* MgZn3SeSTe2 (Pm): r2SCAN meta-GGA mean bond length between the Zn site and its 4 nearest neighbours 2.539 Å
* Ag2ZnSiS3Se (Cm): HSE06 hybrid DFT mean bond length between the Zn site and its 4 nearest neighbours 2.413 Å